First-principles data

[ωB97M-V//ωB97X-D3(BJ)] electron-impact ion-pair formation from gas-phase RhCl(CO)3 producing RhCl(CO)2⁻ and CO⁺ (remark: not checked against measurements): thermochemical threshold Eth(0 K) = 13.33 eV